DFT results

LDA gives Ga3B3N5As in P3m1 (-1.6% biaxial strain in the (0001) plane) (remark: doubtful) a density of states within about 0.4 eV of the Fermi level of 0.115 states/eV per atom.
GGA-PBEsol predicts that tetragonal La₂CoAlO₆ in P4/mmm has an energy of formation of -2.89 eV/atom.
SevenNet-l3i5 (machine-learned potential) predicts that tetragonal Fe₂CoPd in P4/mmm (-2.4% [001] uniaxial strain) (remark: doubtful: it relaxed to a cell whose proportions differ from the given one's by over 8%) has an energy relative to the unstrained cell of 1.801 meV/atom and a uniaxial stress, positive in tension of -1.628 GPa.
GFN1-xTB (tight binding) predicts that trigonal AgCuBr₂ in P3m1 has a bulk modulus of 42 GPa.
PBE+D3(BJ) gives trigonal TiS₂ in P3̄m1 (+2.4% equibiaxial strain in (0001), other strain components zero) an energy relative to the unstrained cell of 9.787 meV/atom and a mean in-plane stress, positive in tension of 3.815 GPa.
PBE+D3(BJ) gives rhombohedral NbSSe in R3m (-0.8% (0001) biaxial strain) a lattice constant a of 3.333 Å, a lattice constant c of 18.15 Å, a density of 5.819 g/cm³, a mean distance to the nearest neighbour of 2.500 Å, a shortest distance from S to its first shell of neighbours of 2.451 Å and a longest distance from S to its first shell of neighbours of 2.451 Å.
GGA-PBEsol predicts that infinite-layer CaCuO₂ has a density of states at the Fermi level of 0.178 states/eV per atom and a mean Fermi velocity of 6.723 10⁵ m/s.
PBE0@PBE gives orthorhombic MgHg₃S₄ in Amm2 a calculated band gap of 1.72 eV.
GGA-PBEsol gives a two-dimensional structure of Ti₃SnSe₈ (biaxially strained in plane by +1%) a calculated band gap of 0.00 eV.
GGA-PBE gives rhombohedral CrWMoC₂ in R3m a density of states within about 0.2 eV of the Fermi level of 0.624 states/eV per atom, a Drude plasma energy (mean over directions) of 4.489 eV, a Drude plasma energy (in the basal plane) of 4.930 eV, a Drude plasma energy (along c) of 3.443 eV, a resistivity times mean free path, ρλ (mean over directions) of 9.478 10⁻¹⁶ Ω m² and a resistivity times mean free path, ρλ (in the basal plane) of 7.801 10⁻¹⁶ Ω m².
rev-vdW-DF2 gives Ge2SbGaTe5 in P3m1 (+1% biaxial strain in the (0001) plane) a lattice constant a of 4.237 Å, a lattice constant c of 16.57 Å, a density of 6.282 g/cm³, a mean distance to the nearest neighbour of 2.938 Å, a shortest distance from Sb to its first shell of neighbours of 3.010 Å and a longest distance from Sb to its first shell of neighbours of 3.196 Å.
vdW-DF-cx predicts that rhombohedral BiAlO₃ in R3̄c has an energy of formation of -2.25 eV/atom.